First-principles data

detailed balance with unit sticking on rev-vdW-DF2 run on TiI3/TiN(100) with mixed N/Ti termination (remark: this method missed its lab check on binding energies) finished: log10 k_des(200 °C) in s⁻¹ = -18.7, log10 k_des(300 °C) in s⁻¹ = -12.3, log10 k_des(400 °C) in s⁻¹ = -7.9
r2SCAN on r2SCAN+rVV10 geometries run on bare amorphous Al2O3, S atom (in SH; bonded to H, and to Al of the surface) of reacted H2S (split into SH (on Al) and H (on O)), coverage 0.90 per nm² (remark: one small patch, and a learned potential made the glass; other products may be lower) finished: Bader effective charge of sulfur in the ground state = -0.74 e, Bader charge of S with the core hole (hole charge included) = -0.36 e, increase in the adsorbate's Bader electron population with the core hole (an overestimate of the charge transfer) = 0.16
r2SCAN + transition-state theory with r2SCAN vibrations run on LaSi2 (I41/amd), stoichiometric crystal (remark: this method missed its lab check on diffusion in compounds; leaves out a mechanism that could be faster; a lower path may exist) finished: Ea of Si net-transport diffusivity (not tracer) at 300 °C, ⊥ c = 1.35 eV, log10[D_Si (cm² s⁻¹)] for net mass transport, not tracer diffusion, at 100 °C, ⊥ c = -20.3, log10[D_Si (cm² s⁻¹)] for net mass transport, not tracer diffusion, at 300 °C, ⊥ c = -13.9, log10[D_Si (cm² s⁻¹)] for net mass transport, not tracer diffusion, at 400 °C, ⊥ c = -12.2, pre-exponential factor of the net-transport (non-tracer) diffusion coefficient of Si in the basal plane = 0.009 cm²/s, ΔV* for Si diffusion ⊥ c (net transport, not tracer) = 0.61 atomic volumes
harmonic transition-state theory on r2SCAN+rVV10//rev-vdW-DF2 run on reaction Al(CH3)3* → Al(CH3)2* + CH3* on Al-terminated RuAl(100) precovered with 2.8 CH3 per nm², 1.07 nm² cell (remark: the same calculation in rev-vdW-DF2 missed its lab check on clean surfaces' barriers; may be too fast, as any rise to the separated fragments isn't counted) finished: log10(kf/s⁻¹) at 200 °C = 1.5, log10(kf/s⁻¹) at 300 °C = 3.6, log10(kf/s⁻¹) at 400 °C = 5.1, log10 of the reactive sticking coefficient at 300 °C, neglecting site blocking by the layer = -0.2
PBEsol on HSE06 geometries run on Si(001) with an overlayer of Al2O3, O vacancy (charge 0; 0.2 Å into the amorphous Al2O3 from the interface; nearest its centre are Si at 1.4 Å, Si at 1.4 Å and O at 1.8 Å) in a stack (remark: atoms' shifts narrowly missed their lab check; one small model of the interface; includes a wider rearrangement of the stack) finished: initial-state O 1s binding energy shift due to the defect, for a single atom 3.2 Å from the defect centre = 0.71 eV, defect-induced Si 2p core-level binding energy shift (initial-state approximation, single atom at 3.2 Å from the defect centre, lower-valued of 2 groups there) = -0.12 eV, defect-induced initial-state Si 2p binding-energy shift for one atom 3.2 Å from the defect center (higher-valued of 2 site types at that distance) = 0.12 eV, defect-induced Si 2p core-level binding energy shift (initial-state approximation, single atom at 3.5 Å from the defect centre, lower-valued of 2 groups there) = -0.11 eV, defect-induced initial-state Si 2p binding-energy shift for one atom 3.5 Å from the defect center (higher-valued of 2 site types at that distance) = 0.07 eV, initial-state O 1s binding energy shift due to the defect, for a single atom 3.5 Å from the defect centre = 0.23 eV
RPBE//rev-vdW-DF2 run on H adatom on Ru(0001) precovered with 9.8 O atoms per nm², 1.02 nm² cell (remark: the same calculation in rev-vdW-DF2 missed its lab check on clean surfaces) finished: formation energy relative to H2(g) = -0.04 eV, adsorption energy penalty vs. the clean surface (positive = weaker binding) = 0.43 eV
DFT-LDA run on wurtzite-structure AlN containing 16.7 at.% calcium and 16.7 at.% silicon relative to total cations, (0001) film at 0% biaxial strain, one quasi-random Al32Ca8Si8N48 cell (remark: not checked against measurements) finished: lattice constant a = 3.162 Å, c = 5.035 Å
optB88-vdW//rev-vdW-DF2 run on AlCl/RhAl(110) with mixed Al/Rh termination (remark: the same calculation in rev-vdW-DF2 missed its lab check on binding energies) finished: ΔG_ads (harmonic approximation, 200 °C, 10 Pa) = -1.78 eV, ΔG_ads (harmonic approximation, 300 °C, 10 Pa) = -1.54 eV, ΔG_ads (harmonic approximation, 400 °C, 10 Pa) = -1.31 eV
r2SCAN meta-GGA run on an extra Ba atom in hydrogenated amorphous silicon carbonitride (SiCN:H) with 39% H, charge 0, mean over cells' lowest sites (remark: not checked against measurements; the glass is a bond-switching model) finished: insertion energy relative to bulk Ba = -1.22 eV, incorporation energy relative to an isolated Ba atom = -3.23 eV
PBEsol ΔSCF on r2SCAN+rVV10 geometries run on pristine am-InGaZnO4 surface, In atom (bonded to 3 C, and to O of the surface) of intact adsorbed InEt3, coverage 0.86 per nm² (remark: not checked against measurements; one small patch, and a learned potential made the glass; at best metastable, as a reacted form is lower) finished: core-level In 3d5/2 binding-energy shift (relative to In bonded to 3 C in gaseous InEt3) = -0.65 eV
PBE0-D3(BJ)//ωB97X-D3(BJ) run on dissociative electron attachment to gas-phase H2NCH2CH2NH2 yielding CH2NH2⁻ + CH2NH2, parent molecule: ethylenediamine (remark: not checked against measurements) finished: thermodynamic threshold energy at 0 K = 3.73 eV
r2SCAN meta-GGA run on Sigma 3 (77-5)/(-1 -1 11)[1-10] asymmetrical tilt GB in MgO with the NaCl structure (remark: from thin grains and few k-points, so it can be tenths of an eV off; the two grains' band edges are offset, which narrows the gap; a lower structure may exist) finished: EHO − E_VBM(bulk) = 0.41 eV, lowest unoccupied level relative to the bulk conduction band minimum = -1.44 eV
LAK run on Ni3Sb (Pmmn), with the a axis shorter than b (remark: not checked against measurements) finished: ballistic-limit conductance per cross-sectional area, current crossing the (001) plane = 0.863 ×10¹⁵ S/m², ballistic-limit conductance per cross-sectional area, current crossing the (100) plane = 0.979 ×10¹⁵ S/m², ballistic-limit conductance per cross-sectional area, current crossing the (010) plane = 0.751 ×10¹⁵ S/m², ballistic-limit conductance per cross-sectional area, current crossing the (110) plane = 0.926 ×10¹⁵ S/m², ballistic-limit conductance per cross-sectional area, current crossing the (101) plane = 0.963 ×10¹⁵ S/m², ballistic-limit conductance per cross-sectional area, current crossing the (011) plane = 0.804 ×10¹⁵ S/m²
r2SCAN+rVV10 run on bare Mo(110) surface, reaction GaMe3 → GaMe2* + Me* (GaMe3 = trimethylgallium) at a full inhibitor layer of (dimethylamino)trimethylsilane (bound by SiMe3(NMe2) → SiC5H14N* + ½ H2; 2.0 per nm²), less one molecule per cell,, 1.54 nm² cell (remark: not checked against measurements; from a constrained structure, not a true saddle; the true top may be higher) finished: saddle-point energy relative to the isolated reactants = -1.58 eV, reaction barrier from the adsorbed state = 0.38 eV
r2SCAN + T-matrix and Boltzmann transport run on wurtzite GaN (P63mc), Si on N's site, charge -1, no free-carrier scattering, 1e20 defects/cm³ (remark: this method missed its lab check on dopants that give free carriers; the defect's scattering is probably a little low; the change in the bonds probably reaches beyond the atoms calculated) finished: mean phonon scattering rate at 1 THz due solely to defect-induced IFC changes = 0.079 ns⁻¹, mean phonon scattering rate at 1.5 THz due solely to defect-induced IFC changes = 0.42 ns⁻¹, mean phonon scattering rate at 2 THz due solely to defect-induced IFC changes = 1.5 ns⁻¹, mean phonon scattering rate at 3 THz due solely to defect-induced IFC changes = 13 ns⁻¹, mean phonon scattering rate at 4 THz due solely to defect-induced IFC changes = 91 ns⁻¹, mean phonon scattering rate at 6 THz due solely to defect-induced IFC changes = 69 ns⁻¹
r2SCAN-D4/SMD//B3LYP-D4 run on aqueous cleavage of the B-O bond of [BF3-OH]⁻ by HF with H3O⁺, 3 further explicit waters, etchant at 1 mol/L, its parts already together, direct path with no adduct (remark: this method missed its lab check) finished: G_rel of the reactant complex (RC) at 25 °C, with the infinitely separated reactants set to zero = -4.7 kJ/mol, free-energy barrier from the separated reactants for B–F bond formation and B–O bond cleavage with hydrogen transfer at 25 °C = 78.3 kJ/mol, Gibbs free energy of the product complex relative to the separated reactants at 25 °C = -26.4 kJ/mol
ωB97M-V//ωB97X-D3(BJ) run on S atom elimination from OsS2 upon gas-phase electron capture to leave the OsS⁻ anion (remark: not checked against measurements) finished: thermodynamic threshold energy at 0 K = 2.45 eV
r2SCAN meta-GGA run on Sb-doped 3C-SiC (F-43m) with 3.12% of the C sites substituted (1.5×10²¹ cm⁻³), periodic array of neutral dopants, at the undoped r2SCAN lattice, no spin-orbit coupling (remark: not checked against measurements) finished: number of conduction-band electrons per donor = 1
r2SCAN with semicore states run on amorphous In2O3, O atom (bonded to 3 In at 2.07 to 2.13 Å) (the lower in coupling of 2 such), defect-free, quenched sample 2 (remark: such values missed their lab check; a learned potential made the glass) finished: ¹⁷O quadrupole coupling constant (C_Q) = 4.72 MHz
r2SCAN meta-GGA run on InAs (F-43m), zinc on an indium site at an antiphase domain boundary lying on (110), after sliding sideways from the ideal structure, charge -1 finished: zinc Bader net charge at the nearest site to the fault plane = 0.42 e, shortest interatomic distance from Zn at the site adjacent to the fault plane (closest site) = 2.471 Å, net atomic charge of Zn from Bader analysis, far from the fault = 0.61 e, nearest-neighbor distance of Zn far from the fault = 2.486 Å
harmonic transition-state theory on r2SCAN+rVV10//rev-vdW-DF2 run on CH3NH* → CH3* + NH* on Ni(111) (remark: the same calculation in rev-vdW-DF2 missed its lab check on barriers) finished: log10(kf/s⁻¹) at 200 °C = 0.4, log10(kf/s⁻¹) at 300 °C = 2.6, log10(kf/s⁻¹) at 400 °C = 4.2, log10 of the reverse reaction rate per site in s⁻¹ at unit coverages and 300 °C = -2.7
r2SCAN+rVV10 run on amorphous HfO2 with 6.7 F per nm², reaction Hf* + 4 F* + 3 Sn(acac)2(g) → Hf vacancy + HfF(acac)3(g) + 3 SnF(acac)(g) at a top Hf atom (originally bonded to 5 F and 1 O), 1.19 nm² cell (remark: this method missed its lab check on which materials etch; one patch of a glass that a learned potential made; the surface is metastable, as it has a lower form) finished: overall reaction energy per atom removed = 3.32 eV
rev-vdW-DF2 run on As in place of one Si atom 3.0 Å below the Si-terminated NiSi2(111) surface (remark: this method missed its lab check on pure metals) finished: substitution energy E_sub with AsH3 gas minus 3/2 H2 as the As reservoir and solid Si as the Si reservoir = 0.02 eV, E_seg (vs. equivalent site 4.6 Å deep, negative when this site is preferred) = 0.03 eV
one-shot HSE06 on r2SCAN+rVV10 orbitals and geometries run on unsupported (101) nanosheet comprising 8 cationic layers of orthorhombic Pca21-ZrO2, polar axis c, with 2 × (OH⁻ added on the positive face and H⁺ added on the negative face) per 37 Å² cell (remark: not checked against measurements; includes the effect of the field from its faces' net charge; it may have no barrier to the lower form; only metastable) finished: surface excess energy per unit area relative to the parent crystal and gaseous H2O at 0 K, averaged over both sides = 0.994 J/m2, relative energy (references: bulk monoclinic P21/c and free H2O, 0 K) = 349.9 meV per cation, ΔE per surface charge pair added by H2O uptake, vs. the bare slab (negative if favorable) = -1.820 eV
r2SCAN-D4//ωB97X-D3(BJ) run on process TaCl4Br(g) + e⁻ → TaCl4(g) + Br⁺(g) + 2e⁻ (remark: not checked against measurements) finished: thermodynamic threshold energy at 0 K = 14.92 eV
ωB97M-V//ωB97X-D3(BJ) run on gas-phase reaction Al(CH3)3 + Si(OH)3(Si(OH)3) → Al(Si(OH)3)(CH3)2 + Si(OH)3(CH3), second reactant: a molecular model of an oxygen vacancy, which is an Si-Si bond; surface modeled: silica (remark: not checked against measurements; another of the model's groups binds in the highest saddle, which may lie too low) finished: ΔHTS (298 K, singlet, step 2 of 2, vs. separated reactants) = 43.9 kJ/mol
PBEsol (partly with r2SCAN force constants) + T-matrix and Boltzmann transport run on zinc-blende BAs, P-on-B substitution, charge +1, 1 unpaired electron, no free-carrier scattering (remark: the same calculation in r2SCAN missed its lab check on dopants that give free carriers; leaves out scattering by the defect's spin or reorientation; rough, as its electronic state depends on the k-points) finished: κ_lat(300 K) at a defect concentration of 1×10¹⁷ cm⁻³ = 1230 W/(m·K), phonon heat conductivity for 1 × 10¹⁸ defects per cubic centimetre at room temperature = 1070 W/(m·K), lattice thermal conductivity at room temperature for a defect concentration of 1 × 10¹⁹ cm⁻³ = 517 W/(m·K), lattice thermal conductivity at room temperature for a defect concentration of 1 × 10²⁰ cm⁻³ = 137 W/(m·K)
PBE0-D3(BJ) on r2SCAN+rVV10 geometries run on B- and P-doped silica glass with B:P:Si = 3:2:14 (simulated as Si28B6P4O75), reaction B-O + HCl → B-Cl + H-O of one molecule with one B-O bond, at one 1.35 Å bond picked as typical, with the attacked B bonded to 3 O, and the leaving O to 1 B and 1 Si at an angle of 142° to the bond (remark: the glass is a bond-switching model) finished: calculated band gap Eg at Γ of the pristine host (no molecule present) = 7.81 eV, calculated Γ–Γ gap of the periodic cell at the reactant-complex geometry = 7.74 eV, calculated Γ-point electronic gap of the cell in the reaction's final state = 7.67 eV
r2SCAN+rVV10 run on antiparallel bilayer of MoSe2 with its upper layer shifted 1/6 of the cell's long diagonal from AbA AcA stacking, sites lettered from the bottom, anions in capitals, AbA BaB is at 1/3 (remark: not checked against measurements) finished: stacking energy relative to AbA BaB = 46.53 meV per unit cell, vertical distance between the nearest atomic planes of adjacent layers = 3.594 Å
HSE06 + Boltzmann transport with a constant relaxation time run on full-Heusler LuPd2Sn, r2SCAN structure (remark: the same calculation in r2SCAN missed its lab check on Hall coefficients for a constant mean free path) finished: low-field Hall coefficient R0 at T = 295 K = 2.96 ×10⁻¹⁰ m³/C
RPBE//rev-vdW-DF2 run on Ti(N(CH3)2)2Cp adsorbed on Al-terminated Al3Ti(110) (remark: the same calculation in rev-vdW-DF2 missed its lab check) finished: formation energy taking Ti(s), CH4(g), NH3(g) and H2(g) as the reference states = 9.55 eV
LAK on r2SCAN geometries run on amorphous In-Zn oxide (In:Zn = 2:1), O atom (of those within 4 Å) whose 1s level changes most at an O vacancy holding one H (charge +1) (remark: such values missed their lab check; a learned potential made the glass; some sites include a lasting rearrangement of the glass) finished: ¹⁷O NMR quadrupolar coupling magnitude abs(C_Q), averaged over 6 sites = 2.93 MHz, 6-site minimum of the magnitude of C_Q = eQV_zz/h for O-17 = 1.43 MHz, largest absolute ¹⁷O quadrupole coupling constant C_Q among 6 sites = 4.92 MHz, standard deviation (1σ) of the magnitude of the ¹⁷O quadrupolar coupling constant C_Q over 6 sites = 1.35 MHz